First-principles data

At the r²SCAN+rVV10 level, amorphous Si88H12 at 2.167 g/cm³ (remark: a learned potential made the glass; this method failed its lab check; its conductivities tend to be low) shows an Allen–Feldman κ at 600 K of 0.686 W/(m K).
At the r²SCAN+rVV10 level, a-Nb₀.₃₅Si₀.₀₇Te₀.₅₈O₂.₁₇₅ (remark: a learned potential made the glass; this method failed its lab check; its conductivities tend to be low) shows an Allen–Feldman κ at 100 K of 0.319 W/(m K), an Allen–Feldman κ at 150 K of 0.420 W/(m K), an Allen–Feldman κ at 200 K of 0.490 W/(m K), an Allen–Feldman κ at 250 K of 0.541 W/(m K), an Allen–Feldman κ at 400 K of 0.627 W/(m K) and an Allen–Feldman κ at 500 K of 0.655 W/(m K).
At the r²SCAN+rVV10 level, a-SiSrAlZrOxNy (Si:Sr:Al:Zr = 28:26:23:23, O:N = 56:44) (remark: a learned potential made the glass; this method failed its lab check; its conductivities tend to be low) shows an Allen–Feldman κ at 600 K of 0.863 W/(m K).
At the r²SCAN+rVV10 level, a-Sn₀.₇₉Si₀.₁₃Zn₀.₀₈O₁.₉₂ (remark: a learned potential made the glass; this method failed its lab check; its conductivities tend to be low) shows an Allen–Feldman κ at 100 K of 0.390 W/(m K), an Allen–Feldman κ at 150 K of 0.517 W/(m K), an Allen–Feldman κ at 200 K of 0.604 W/(m K), an Allen–Feldman κ at 250 K of 0.665 W/(m K), an Allen–Feldman κ at 400 K of 0.761 W/(m K) and an Allen–Feldman κ at 500 K of 0.790 W/(m K).
According to r²SCAN+rVV10, amorphous Zr54La27Ti19 oxide (remark: a learned potential made the glass; this method failed its lab check; its conductivities tend to be low) has an Allen–Feldman κ at 100 K of 0.423 W/(m K), an Allen–Feldman κ at 150 K of 0.599 W/(m K), an Allen–Feldman κ at 200 K of 0.725 W/(m K), an Allen–Feldman κ at 250 K of 0.813 W/(m K), an Allen–Feldman κ at 400 K of 0.949 W/(m K) and an Allen–Feldman κ at 500 K of 0.990 W/(m K).
At the r²SCAN+rVV10 level, a-C₀.₄₆N₀.₃Si₀.₁₆B₀.₀₈ (mass density 2.898 g cm⁻³) (remark: a learned potential made the glass; the alloy has partly unmixed; this method failed its lab check; its conductivities tend to be low) shows an Allen–Feldman κ at 100 K of 0.470 W/(m K), an Allen–Feldman κ at 150 K of 0.819 W/(m K), an Allen–Feldman κ at 200 K of 1.12 W/(m K), an Allen–Feldman κ at 250 K of 1.37 W/(m K), an Allen–Feldman κ at 400 K of 1.85 W/(m K) and an Allen–Feldman κ at 500 K of 2.03 W/(m K).
According to r²SCAN+rVV10, amorphous Hf75Lu25 oxide (remark: a learned potential made the glass; this method failed its lab check; its conductivities tend to be low) has an Allen–Feldman κ at 600 K of 0.931 W/(m K).
At the r²SCAN+rVV10 level, amorphous As29Ge28Te23Se20 (remark: a learned potential made the glass; this method failed its lab check; its conductivities tend to be low) shows an Allen–Feldman κ at 600 K of 0.151 W/(m K).